First-principles data

Crystal & Space group & Case & Functional & Remark & Surface energy per unit area [J/m2] & measured \\
\hline
Sc$_{2}$GeSe$_{4}$ (100) & #12 & - & r²SCAN+rVV10 & - & 0.20 & - \\
Cd$_{3}$Ti$_{2}$O$_{7}$ (110) & #36 & - & r²SCAN & - & 0.86 & - \\
Sn$_{4}$SbTe$_{3}$ (12$\bar{3}$8) & #166 & - & r²SCAN+rVV10 & - & 0.43 & - \\
AlGe$_{3}$C$_{3}$N (011) & #6 & - & r²SCAN & may be polar & 2.28 & - \\
Zn3Ti2O7 & Cmc21 & (001) surface & r²SCAN & may be polar & 2.32 & - \\
Cu$_{2}$BeSnTe$_{4}$ (110) & #121 & - & r²SCAN & - & 0.39 & - \\
MnCo$_{2}$Al$_{4}$ (113) & #123 & - & r²SCAN & - & 2.04 & - \\
Hf$_{3}$PtN (210) & #62 & - & r²SCAN & - & 2.31 & - \\
Pd$_{2}$InAs (010) & #14 & - & r²SCAN & - & 0.98 & - \\
CsCl-type CaO (211) & - & - & r²SCAN & perhaps lowered by a distortion & 0.57 & CaO (Fm-3m): mean surface energy 1.31 J/m² (298 K, surface enthalpy) \\
CaAuP & P63/mmc & (11-24) surface & r²SCAN & - & 0.79 & - \\
Cr$_{2}$TeO$_{6}$ (100) & #136 & - & r²SCAN & - & 1.55 & - \\
CuNi$_{3}$O$_{6}$ (2$\bar{1}$1) & #2 & - & r²SCAN & - & 0.86 & - \\
KLiSO$_{4}$ (010) & #33 & - & r²SCAN & - & 0.40 & - \\
Ag4Te5S & Pmmn & (111) surface & r²SCAN & - & 0.25 & - \\
BaErAgS$_{3}$ (11$\bar{2}$) & #12 & - & r²SCAN & - & 0.57 & - \\
ScAsTe & Pnma & (210) surface & r²SCAN & - & 0.68 & - \\
CaHgSn2P4 & I-4 & (213) surface & r²SCAN+rVV10 & - & 0.64 & - \\
ZnSnN$_{2}$ (11$\bar{2}$0) & #156 & - & r²SCAN & - & 1.52 & - \\
Y$_{6}$WO$_{12}$ (21$\bar{3}$1) & #148 & - & r²SCAN+rVV10 & - & 1.22 & - \\
LiSc$_{3}$Ru$_{2}$ (10$\bar{1}$0) & #164 & - & r²SCAN & - & 1.40 & - \\
TiZn$_{2}$ Laves phase (10$\bar{1}$3) & - & - & r²SCAN & - & 1.77 & - \\
LaHf$_{2}$F$_{11}$ (112) & #72 & - & r²SCAN+rVV10 & perhaps lowered by a distortion & 0.62 & - \\
BaNiF$_{4}$ (010) & #36 & - & r²SCAN+U & - & 0.36 & - \\